Calculated properties

the gas-phase ion-pair formation e⁻ + CF3NO → CF2NO⁺ (much stretched) + F⁻ + e⁻ (parent molecule: trifluoronitrosomethane) was studied in CCSD(T)//ωB97X-D3(BJ) (remark: not checked against measurements; a ground state's spin is unsure; DFT may falsely share the charge between the ion's pieces), where its 0 K thermochemical threshold energy equals 10.57 eV. Within LAK on r2SCAN geometries, an O atom (bonded to 1 In and 2 Ga; 2.68 Å from the defect) at interstitial H (charge +1; as a hydroxyl; nearest metals Zn at 2.4 Å, In at 2.6 Å, In at 2.6 Å, Ga at 2.9 Å and Ga at 3.0 Å) in a-InGaZnO (In:Ga:Zn = 1:2:1) (remark: such values missed their lab check; a learned potential made the glass) is found to have a NQCC C_Q for ¹⁷O of 5.13 MHz. Within PBE0-D4//rev-vdW-DF2, solid C12H28GeO4 (SMILES CC(C)[O][Ge]([O]C(C)C)([O]C(C)C)[O]C(C)C) (molecular crystal, space group I41/a, 2 formula units per primitive cell) (remark: the same calculation in rev-vdW-DF2 missed its lab check on differences between like compounds; melting and decomposition are ignored) is found to have a log10 of the vapor pressure in Pa at 0 °C of 2.0, a log10 of the vapor pressure in Pa at 25 °C of 3.4, a log10 of the vapor pressure in Pa at 50 °C of 4.5, a log10 of the vapor pressure in Pa at 100 °C of 6.4 and a sublimation point at 1 Torr of 276 K. A Ga atom (bonded to 4 O at 1.78 to 1.94 Å) in non-crystalline InGaZnO4 formed by cooling at 270 kelvin per picosecond (defect-free, quenched sample 3) was studied in r²SCAN (remark: such values missed their lab check; a learned potential made the glass), where its NQCC C_Q for Ga-71 equals -25.0 MHz and its electric field gradient asymmetry parameter equals 0.41. A C atom (bonded to 3 H and N; one of 4 alike) of gaseous tetrakis(ethylmethylamido)hafnium (Hf(NEtMe)4) (isolated molecule) was studied in HSE06 ΔSCF on r2SCAN+rVV10 geometries (remark: its lab check passed, but lacked some of these elements), where its C 1s binding energy (referenced to the vacuum level, calibrated to one measured line) equals 290.76 eV and its C 1s chemical shift referenced to the carbon atom bonded to 4 H in the free CH4 molecule equals -0.08 eV. Ga on Hf's site in HfZrO4 (Pc) (net spin 1 μB at charge 0 and 0 μB at charge -1) was studied in DD-r2SCAN (remark: the same atoms are lower as another defect; such values missed their lab check), where its vertical transition energy for radiative electron capture, initial charge state 0 equals 3.57 eV. Within r²SCAN, (Zn, Hf)-codoped w-GaN with Zn on 8.33% and Hf on 8.33% of cation sites ((0001) film at -2% biaxial strain, one quasi-random Ga40Zn4Hf4N48 cell) (remark: not checked against measurements) is found to have a kt² of 1.3 %. A Cl atom (bonded to O of the surface) of reacted Cl2 (split into Cl (on O) and Cl (on Zr)) on bare monoclinic ZrO2(-111) (coverage 0.75 per nm²) was studied in PBEsol ΔSCF on r2SCAN+rVV10 geometries (remark: not checked against measurements; other products may be lower; less sure, as electrons probably drifted into a level that the hole pulls down), where its Cl 2p3/2 CLS vs. Cl-bonded Cl in gas-phase Cl2 equals -2.29 eV. Within r²SCAN, the P-for-Al substitution at the coincidence-type interphase boundary between (110)-oriented NiAl and (0001)-oriented Ru (most stable site, one solute atom per 0.93 nm², matched at 8:15 surface cells, rotated by 30°, Ru strained by -0.2% and -2.2%) (remark: an idealized interface, with no sites tried inside the Ru) is found to have a shortest P-Ni distance from the solute of 2.28 Å, a shortest P-Ru distance from the solute of 2.32 Å, a shortest P-Al distance from the solute of 2.73 Å, a QTAIM charge of the P solute of -0.46 e and a volume of the Voronoi polyhedron around the P solute of 11.3 Å³. Within r2SCAN+rVV10, one N2 molecule in hydrogenated amorphous silicon nitride (a-SiN:H, 20 at.% H, Si44N62H26 supercell) (at one cell's bottleneck, in a ring of 7 Si and 7 N atoms, centred 1.82 Å from the nearest atom of the undisturbed glass, closest contact N to H 2.21 Å, at the transition state) (remark: the glass is a bond-switching model; for the intact gas, which may also react with the glass) is found to have a total Bader charge of the molecule of -0.19 e, an intramolecular bond distance of 1.123 Å, a max. glass-atom displacement of 0.88 Å and a glass-network distortion energy ΔE_dist of 1.17 eV. Within HSE06 on r2SCAN geometries, an O atom (bonded to 2 Ga and 1 Zn at 1.84 to 2.01 Å) in a-InGaZnO (In:Ga:Zn = 1:3:2) (defect-free, quenched sample 5) (remark: such values missed their lab check; a learned potential made the glass) is found to have a NQCC C_Q for ¹⁷O of 3.93 MHz. the elementary step Ru(CH2CHCHCH2)* + O* → Ru(CH2CHCHCH)* + OH* on Ru(10-15) was studied in harmonic transition-state theory on RPBE//rev-vdW-DF2, where its log10 of the forward rate constant in s⁻¹ at 200 °C, per site at unit coverages equals -4.7, its log10 of the forward rate constant in s⁻¹ at 300 °C, per site at unit coverages equals -1.5, its log10 of the forward rate constant in s⁻¹ at 400 °C, per site at unit coverages equals 0.7 and its lg(k_rev/s⁻¹) at 300 °C, site-normalised, unit coverages equals -0.6. Within r2SCAN+rVV10, rearranged bare monoclinic HfO2(001) after adsorption of 8.5 HBr/nm² (1.05 nm² cell) (remark: a rebuilt layer, which a real surface needn't reach) is found to have a vacuum-level shift ΔE_vac from the unmodified surface, with the slab-interior potential as reference of 0.70 eV. gaseous Ni(EtCp)F (name: (ethylcyclopentadienyl)fluoronickel) was studied in PBE0-D3(BJ)//ωB97X-D3(BJ) (remark: not checked against measurements), where its IE_v equals 8.42 eV and its adiabatic IE equals 8.14 eV. Within HSE06 (partly with r2SCAN force constants) + T-matrix and Boltzmann transport, phosphorus replacing tin in rutile SnO2 (charge +1, no free-carrier scattering, 1e20 defects/cm³) (remark: the same calculation in r2SCAN missed its lab check on dopants that give free carriers; the defect's scattering is probably a little low) is found to have an average phonon-defect relaxation rate 1/τ at 1.5 THz, force-constant change only of 0.52 ns⁻¹, an average phonon-defect relaxation rate 1/τ at 2 THz, force-constant change only of 1.9 ns⁻¹, an average phonon-defect relaxation rate 1/τ at 3 THz, force-constant change only of 31 ns⁻¹, an average phonon-defect relaxation rate 1/τ at 4 THz, force-constant change only of 68 ns⁻¹, an average phonon-defect relaxation rate 1/τ at 6 THz, force-constant change only of 82 ns⁻¹ and an average phonon-defect relaxation rate 1/τ at 8 THz, force-constant change only of 120 ns⁻¹. The band of the C-H stretch of CH3 bonded to N (the 3rd highest in wavenumber of 3 such; one mode per cell) at the reacting site after the step N-H* + Hf(NMe2)4 → N-Hf(NMe2)3* + HNMe2 on (10-10) surface of AlN with one NH2 group bonded to each outermost aluminum and one hydrogen atom to each outermost nitrogen (0.9 nm² cell) was studied in r2SCAN+rVV10 (remark: the product may have lower forms), where its average length of the bonds undergoing the stretching vibration equals 1.108 Å.